{"formula": "Cl10Cr2F2KTl3V2", "sg": "No. 1", "xc": "r²SCAN", "density [g/cm3]": 4.22, "E_compound − E_competing phases [meV atom⁻¹]": 21, "atomization energy per atom [eV atom⁻¹]": 3.63}
{"formula": "Al7Ta4U2", "sg": "No. 166", "xc": "r²SCAN", "density [g/cm3]": 10.10, "E_compound − E_competing phases [meV atom⁻¹]": 14, "atomization energy per atom [eV atom⁻¹]": 5.51, "electronic DOS g(E_F) [per eV per atom]": 0.55}
{"formula": "BaZr5P6", "sg": "P-3m1", "xc": "r²SCAN", "density [g/cm3]": 5.23, "atomization energy per atom [eV atom⁻¹]": 5.68, "electronic DOS g(E_F) [per eV per atom]": 0.352}
{"formula": "Al12Ga8Li9MgN31Si2Sr8", "sg": "No. 1", "xc": "r²SCAN", "density [g/cm3]": 4.25, "E_compound − E_competing phases [meV atom⁻¹]": 53, "atomization energy per atom [eV atom⁻¹]": 4.64}